[PBEsol ΔSCF on r²SCAN+rVV10 geometries] bare GaAs(110), surface Ga atom (bonded to 3 As, and to Cl of the adsorbate; 0.5 Å below the adsorbate-free surface's top heavy atom) beside intact adsorbed HfCl4, coverage 0.74 per nm² (remark: its lab check passed, but had no case like this; its calibration, in a metal, may not carry over): Ga 2p3/2 core ionization energy (relative to the vacuum level of the surface with no adsorbate, calibrated using one experimental peak) = 1121.84 eV
[PBEsol ΔSCF on r²SCAN+rVV10 geometries] bare GaN(10-10), surface Ga atom (bonded to 3 N, and to O of the adsorbate; level with the adsorbate-free surface's top heavy atom) beside intact adsorbed EtOH, coverage 1.01 per nm² (remark: its lab check passed, but had no case like this; its calibration, in a metal, may not carry over; at best metastable, as a reacted form is lower): Ga 2p3/2 core ionization energy (relative to the vacuum level of the surface with no adsorbate, calibrated using one experimental peak) = 1121.76 eV
[HSE06 ΔSCF on r²SCAN+rVV10 geometries] amorphous InGaZnO4 with 6.9 OH per nm², surface Ga atom (bonded to 3 O, and to O of the adsorbate; 1.1 Å below the adsorbate-free surface's top heavy atom) beside the adsorbed product of the step O-GaEt2* + H2O → O-GaEt(OH)* + C2H6 (earlier: GaEt3 binds at O-H and loses Et as C2H6), coverage 0.86 per nm² (remark: its lab check passed, but had no case like this; one small patch, and a learned potential made the glass; the surface is metastable, as it has a lower form; its calibration, in a metal, may not carry over; the product may have lower forms): Ga 2p3/2 core ionization energy (relative to the vacuum level of the surface with no adsorbate, calibrated using one experimental peak) = 1122.69 eV
[HSE06 ΔSCF on r²SCAN+rVV10 geometries] hydroxylated β-Ga2O3(010), with 5.8 terminal OH and 5.8 bridging OH per nm², surface Ga atom (bonded to 5 O, and to O of the adsorbate; 1.8 Å below the adsorbate-free surface's top heavy atom) beside the adsorbed product of the step O-H* + MoO2Cl2 → O-MoO2Cl* + HCl, coverage 0.73 per nm² (remark: its lab check passed, but had no case like this; its calibration, in a metal, may not carry over; the product may have lower forms): Ga 2p3/2 core ionization energy (relative to the vacuum level of the surface with no adsorbate, calibrated using one experimental peak) = 1122.68 eV
[HSE06 ΔSCF on r²SCAN+rVV10 geometries] silanol-terminated SiO2 (α-cristobalite, (101) face) with 4.9 single ≡Si–OH sites per nm², Ga atom (bonded to 3 N, and to O of the surface) of intact adsorbed Ga(NMe2)3, at a coverage of 0.61/nm² (remark: its lab check passed, but had no case like this; its calibration, in a metal, may not carry over; at best metastable, as a reacted form is lower): Ga 2p3/2 core ionization energy (relative to the vacuum level of the surface with no adsorbate, calibrated using one experimental peak) = 1123.26 eV